Computed values

[B3LYP-D4/C-PCM] second transition state in the aqueous cleavage of the Si-O bond of Si(CH(CH3)2)(OH)2-OSiH3 (a cluster model of a low-k film or a silane's monolayer) by OH⁻, 3 further explicit waters, etchant at 1 mol/L, associative path; at this point: Si-O breaks: d(Si–O) for the bond to the leaving group = 2.243 Å, imag. freq. (abs. value) = 168 1/cm
[B3LYP-D4/C-PCM] second transition state in the aqueous cleavage of the Si-O bond of SiF2-O in the ring SiF2O(SiH2O)4 (a cluster model of SiO2) by water, 3 further explicit waters, in pure water, associative path; at this point: H transfer: d(Si–O) for the bond to the leaving group = 1.658 Å, imag. freq. (abs. value) = 330 1/cm
[B3LYP-D4/C-PCM] first intermediate in the aqueous cleavage of the Si-O bond of Si(OH)3-OSi(OH)F2 (a cluster model of SiO2) by water (helped by H3PO4), 3 further explicit waters, etchant at 1 mol/L, associative path; at this point: adduct: d(Si–O) for the bond to the leaving group = 1.705 Å
[ωB97X-D3(BJ)] transition state of the gas-phase reaction Al(CH3CH(CH3)O)(CH3)2 + Si(CH3)(OSiH3)3 → Al(CH3)3 + Si(OSiH3)3(OCH(CH3)2), singlet path; second reactant: a molecular model of a methyl; surface modeled: a low-k organosilicate (remark: another of the model's groups binds in the highest saddle, which may lie too low): forming Si–O bond length = 1.83 Å, BO_Mayer(Si–O) of the forming bond = 0.65